Computed values

| Compound | Symmetry | System | Functional | Outer atoms move out from slab middle (Cd) [Å] | Outer atoms move out from slab middle (Zn) [Å] |
|---|---|---|---|---|---|
| CdZnS2 | No. 8 | (010)-oriented surface, top layer CdZnS2, then CdZnS2 | r2SCAN | -0.36 | -0.51 |